Simulation summary

When a Ru atom (bonded to H and 6 C, and to 2 Si and Ge of the surface) of intact adsorbed Ru(EtCp)2 on pristine Si0.5Ge0.5(100) with buckled dimers in a p(2×2) arrangement (coverage 0.82 per nm²) is calculated with PBEsol ΔSCF on r2SCAN+rVV10 geometries (remark: its lab check passed, but had no case like this; one random arrangement of the alloy; partly dissociated, with a bond stretched by over 18%; its calibration, in a metal, may not carry over; less sure for a transition metal in a compound), the core-level Ru 3d5/2 binding energy (from the vacuum level of the adsorbate-free surface, calibrated to one measured line) is 285.19 eV. When a surface Ru atom (bonded to 9 Ru, and to W of the adsorbate; 0.1 Å above the adsorbate-free surface's top heavy atom) beside reacted WCl6 (split into Cl4W (on Ru) and 2 × Cl (on Ru)) on bare Ru(0001) slab (coverage 0.99 per nm²) is calculated with r2SCAN ΔSCF on r2SCAN+rVV10 geometries (remark: its lab check passed, but had no case like this; other products may be lower), the core-level Ru 3d5/2 binding energy (from the Fermi level, calibrated to one measured line) is 279.91 eV, the core-level Ru 3d5/2 binding-energy shift (relative to the substrate's own line) is -0.08 eV, the initial-state part of the Ru 3d5/2 shift (relative to the substrate's own line) is -0.22 eV and the final-state (screening) part of the Ru 3d5/2 shift (relative to the substrate's own line) is 0.14 eV. When a Ru atom (bonded to 4 O) of intact adsorbed RuO4 on bare Pt(111) slab (coverage 0.94 per nm²) is calculated with PBEsol ΔSCF on r2SCAN+rVV10 geometries (remark: its lab check passed, but had no case like this; its calibration, in a metal, may not carry over; less sure for a transition metal in a compound), the core-level Ru 3d5/2 binding energy (from the Fermi level, calibrated to one measured line) is 282.61 eV. When a Ru atom (in a molecule with no bond to the surface; bonded to 10 C) of intact adsorbed (2,4-dimethylpentadienyl)(ethylcyclopentadienyl)ruthenium on β-Si3N4(0001) with 6.0 NH2 and 6.0 NH per nm² (coverage 0.67 per nm²) is calculated with HSE06 ΔSCF on r2SCAN+rVV10 geometries (remark: its lab check passed, but had no case like this; its calibration, in a metal, may not carry over; less sure for a transition metal in a compound), the core-level Ru 3d5/2 binding energy (from the vacuum level of the adsorbate-free surface, calibrated to one measured line) is 285.03 eV. When a Ru atom (in O3Ru; bonded to 3 O, and to In of the surface) of reacted RuO4 (split into O3Ru (on In and P) and O (on In and P)) on clean (110) surface of InP (coverage 0.68 per nm²) is calculated with r2SCAN ΔSCF on r2SCAN+rVV10 geometries (remark: its lab check passed, but had no case like this; its calibration, in a metal, may not carry over; other products may be lower; less sure, as electrons probably drifted into a level that the hole pulls down; less sure for a transition metal in a compound), the core-level Ru 3d5/2 binding energy (from the vacuum level of the adsorbate-free surface, calibrated to one measured line) is 286.14 eV. When a Ru atom (in a molecule with no bond to the surface; bonded to 7 C) of intact adsorbed tricarbonyl(2,3-dimethylbutadiene)ruthenium on amorphous Al2O3 with 7.2 OH per nm² (coverage 0.90 per nm²) is calculated with PBEsol ΔSCF on r2SCAN+rVV10 geometries (remark: its lab check passed, but had no case like this; one small patch, and a learned potential made the glass; the surface is metastable, as it has a lower form; its calibration, in a metal, may not carry over; less sure for a transition metal in a compound), the core-level Ru 3d5/2 binding energy (from the vacuum level of the adsorbate-free surface, calibrated to one measured line) is 286.93 eV. When a Ru atom (bonded to 10 C) of intact adsorbed Ru(EtCp)2 on hydroxylated monoclinic ZrO2(-111), with 4.5 bridging OH per nm² (coverage 0.75 per nm²) is calculated with r2SCAN ΔSCF on r2SCAN+rVV10 geometries (remark: its lab check passed, but had no case like this; its calibration, in a metal, may not carry over; less sure for a transition metal in a compound), the core-level Ru 3d5/2 binding energy (from the vacuum level of the adsorbate-free surface, calibrated to one measured line) is 285.04 eV.